DFT results

With LDA, we obtain for the (01-11) surface plane of Zr2YN3 (space group P-3m1) an E_vac − EF of 2.48 eV.